Computed values

formula, symmetry, functional, perceptual lightness L*, a*, colour coordinate b*, C*
La4IrTeSe2, P2/m, r2SCAN+rVV10, 59, -4, -9, 10
Al6Pd5, Immm, r²SCAN, 80, 10, 30, 32
V5Ru2Rh, I4/mmm, r²SCAN, 83, 1, 1, 1
Sn2Zn, Fm-3m, r²SCAN, 96, -4, 8, 9
In3ZrMg2, Cmmm, r²SCAN, 82, 0.00, -1, 1
RhIr2Ga4, I4/mmm, r²SCAN, 78, -3, -2, 3
Al6Ga5Ag, C2/m, r²SCAN, 96, 0.00, 0.00, 0.00
Co2MnLa, R-3m, r²SCAN, 80, -1, 8, 8
Ga2In2Zn, R-3m, r²SCAN, 96, 0.00, 0.00, 0.00
ZnPtCaSi2, I-4m2, r²SCAN, 69, -2, -7, 7
NaClF5, Cmcm, r²SCAN, 65, -4, 20, 21
WNbTa2, P4/mmm, r²SCAN, 75, 3, 0.00, 3
Mo4Rh3Pt2, C2/m, r²SCAN, 85, 1, -1, 1
GaZn3Ag4Sr2, P-4m2, r²SCAN, 91, -1, 2, 2
RhNi2Sb, I-4m2, r²SCAN, 80, 0.00, 9, 9
Rh3Hf5, P4/mmm, r²SCAN, 78, -1, 7, 7